Calculated properties

Calculations on a C atom (in a molecule with no bond to the surface; bonded to 3 H and C; C-C 1.51 Å; one of 3 alike) of intact adsorbed Hf(NEtMe)4 on silanol-terminated SiO<sub>2</sub> (α-cristobalite, (101) face) with 4.9 single ≡Si–OH sites per nm² (coverage 0.61 per nm²) with PBEsol ΔSCF on r2SCAN+rVV10 geometries (remark: its lab check passed, but had no case like this; at best metastable, as a reacted form is lower) yield a binding energy E<sub>b</sub> of the carbon 1s level with respect to the vacuum level of the surface without adsorbates (calibrated to one measured line) of 289.81 eV.